DFT results

When antisite Ga on the Zn sublattice paired with an In vacancy defect in monoclinic ZnGaInO4 [P2/m, #10] (Ga and Zn ordered in rows, charge -1, spin 1/2, on the In site with 6 O at a mean 2.19 Å, about Cs symmetry, nucleus: In with 6 O at 2.10 to 2.27 Å, 2.22 Å from the atom with the most spin, mean of 2 alike) is calculated with DD-PBE0 on HSE06 geometries, the ¹¹⁵In nuclear quadrupole coupling constant is 154 MHz and the net unpaired spin inside the atomic Voronoi polyhedron is -0.005 electrons.
We ran PBEsol on HSE06 geometries on a substitutional Mn impurity at the In site in bixbyite In2O3 (charge +1, spin 3/2, on the In site with 6 O at a mean 2.18 Å, about S6 symmetry, nucleus: In with 6 O at 2.11 to 2.22 Å, 3.82 Å from the atom with the most spin, mean of 6 alike) and found that its ¹¹⁵In nuclear quadrupole coupling constant is -132 MHz and its net unpaired spin inside the atomic Voronoi polyhedron is 0.002 electrons.